Calculated properties

Task: estimate the SCAN+rVV10 result for orthorhombic Ir-Rh-Zn compound IrRh2Zn (Cmmm).
Answer: DOS within ~0.2 eV of E_F 0.787 states/eV per atom and average v_F 4.750 10⁵ m/s